DFT results

Formula  Case  Theory  Remark  Result
amorphous oxide with a metal composition of In:Ga:Zn = 1:4:1  O atom (of a hydroxyl; neighbours Zn at 1.91 Å (which has 4 O), In at 2.18 Å (6 O); H at 0.973 Å; 0.97 Å from the defect) at interstitial H (charge +1; as a hydroxyl; nearest metals Zn at 2.4 Å, Ga at 2.6 Å, In at 2.7 Å, Ga at 2.9 Å and Ga at 3.3 Å), smeared by 1 eV, energy axis anchored to the peak position measured for ZnO  r2SCAN with a full core hole  such values missed their lab check; a learned potential made the glass  rising-edge energy at 0.25 Mb in the O K-edge absorption spectrum 533.64 eV; center of gravity of the O K-edge absorption from 528 to 548 eV 539.14 eV; O K-edge XANES peak energy (peak 1 of 2) 535.7 eV; O K-edge NEXAFS peak energy (2nd peak out of 2) 539.0 eV
Ir(111), with a quarter layer of O in fcc hollows (2×2)  band of the skeletal bend at CH bonded to two C and Ru (mixed with the antisymmetric Ru-C stretch of CH bonded to two C and Ru; skeletal bend at C bonded to two C, Ir and Ru; the lower in wavenumber of 2 such; 4 modes per cell) at the reacting site after the step RuCp2 → C10H9Ru* + H* (RuCp2 dissociates at a C-H bond of a ring), 1.0 nm² per periodic cell  rev-vdW-DF2  such values missed their lab check in r2SCAN+rVV10; the product may have lower forms  intensity-weighted mean harmonic frequency 568 cm-1
Si3N4 on the polar planes of Al0.25Ga0.75N  N atom (bonded to 1 H at 1.03 Å, 2 Si at 1.90 to 1.91 Å and 1 Ga at 2.12 Å; 4.0 Å from the defect's centre; 1.4 Å into the amorphous Si3N4 from the interface at the metal face (0001) of Al0.25Ga0.75N) at a Ga dangling bond (backed by three N) (charge +1; 1.1 Å into the Al0.25Ga0.75N from the interface at the metal face (0001) of Al0.25Ga0.75N) in a stack  HSE06 ΔSCF  atoms' shifts narrowly missed their lab check; one small model of the interface; includes this model's interface dipole  N 1s CLS vs. the mean BE in the defect-free Al0.25Ga0.75N interior 2.15 eV
α-cristobalite SiO2(101) with 4.9 Cl per nm²  etch step (*O)SiCl3 + HF(g) → *OH + SiCl3F(g) (HF breaking the last Si-O back bond; once the site has reacted with 2 HCl), 1.63 nm² cell  transition-state theory on rev-vdW-DF2//r2SCAN+rVV10  r2SCAN+rVV10 missed its lab check on barriers  log₁₀ of the barrier-crossing rate (s⁻¹ per free site) from the gas phase at 25 °C and 1 Torr -7.0; log₁₀ of the barrier-crossing rate (s⁻¹ per free site) from the gas phase at 250 °C and 1 Torr -3.1; log₁₀ of the barrier-crossing rate (s⁻¹ per free site) from the gas phase at 600 °C and 1 Torr -0.9; log10(k/s⁻¹) for barrier crossing from the adsorbed state at 25 °C -0.2; log10(k/s⁻¹) for barrier crossing from the adsorbed state at 250 °C 5.2
amorphous Ga-Zn-O with Ga:Zn = 2:1  O atom (bonded to 2 Ga and 1 Zn; 3.77 Å from the defect) at an O vacancy (charge 0; the missing O was bonded to 2 Ga and 1 Zn; nearest metals Ga at 1.5 Å, Ga at 1.6 Å, Zn at 2.4 Å, Zn at 3.1 Å and Ga at 3.2 Å)  r2SCAN  not checked against measurements; a learned potential made the glass; with the core hole its sign may differ  initial-state O 1s core-level binding energy shift relative to the O average in the defect-free film 0.53 eV; initial-state chemical shift of the O 1s XPS binding energy from the same atom's defect-free value 0.22 eV
zincblende gallium(III) arsenide  Be replacing Ga paired with an As monovacancy, spin magnetic moments of 1 and 0 μB in charge states -1 and -2, respectively  HSE06  one charge is never the lowest (negative U); the pair isn't bound at some charges  (2−/−) double acceptor level above the valence band 1.09 eV; (2−/−) double acceptor level below the conduction band 0.26 eV
SiGe (F-43m) with V on 3.12% of the Si sites (7.3×10²⁰ cm⁻³)  ordered alloy, periodic array of neutral dopants, at the undoped r2SCAN lattice, no spin-orbit coupling  LAK on r2SCAN geometries  the same calculation in HSE06 missed its lab check  calculated band gap change of the undoped host at the same hole concentration in a jellium background 0.015 eV; optical mass m_opt with the acceptors replaced by host atoms and jellium at the same hole count 0.335 m_0; unscreened plasma energy of the pristine host with as many holes and a uniform compensating background charge 1.74 eV
(2×2)-O/Ru(0001), 0.25 ML in hcp hollow sites  band of the bend of CH bonded to two C and Pt (the 2nd highest in wavenumber of 7 such; one mode per cell) at the reacting site after the step Pt(MeCp)Me3 → Pt(MeCp)Me2* + Me*, 1.0 nm² per periodic cell  r2SCAN+rVV10  such values missed their lab check in r2SCAN+rVV10; the product may have lower forms  harmonic frequency ω 1236 cm-1; harmonic frequency with H replaced by D 985 cm-1